DFT results

Task: estimate the DFT (r2SCAN) result for Sr4Hf3O10 (I4/mmm).
Answer: dimensionless Fröhlich coupling strength for electrons 3.40, electron polaron stabilization energy 191 meV, polaron mass for electrons 1.5 m₀ and effective longitudinal optical phonon frequency 54 meV

Q: What does r2SCAN with spin–orbit coupling give for conduction electrons in petedunnite (CaZnSi₂O₆)?
A: The absolute Seebeck coefficient S(T = 600 K) at doping level N = 1e+18 cm⁻³ is -472 μV/K, the absolute Seebeck coefficient S(T = 600 K) at doping level N = 1e+19 cm⁻³ is -277 μV/K and the absolute Seebeck coefficient S(T = 600 K) at doping level N = 1e+20 cm⁻³ is -109 μV/K.

Q: What does r2SCAN+rVV10 give for gallium telluride (Ga₂Te₃) (Cc)?
A: The E_above_hull is 0.0 meV/atom, the E_coh per atom is 3.10 eV per atom, the volumetric mass density is 5.56 g cm⁻³ and the formation enthalpy with spin-orbit coupling is -0.375 eV per atom.
Measurements on Ga2Te3 (F-43m) find a cohesive energy of 3.04 eV per atom (heats of formation). Measurements on Ga2Te3 (sphalerite, F-43m) find a density of 5.75 g/cm³. Measurements on Ga2Te3 (α, F-43m) find a formation enthalpy of -239 kJ/mol, or -0.495 eV/atom.

Task: estimate the DFT (r2SCAN) result for strontium lanthanum iridium oxide (SrLa₂IrO₆) (P2₁/c) (remark: has imaginary modes).
Answer: phonon ω_min (imaginary modes negative) -54 1/cm and maximum phonon frequency 641 1/cm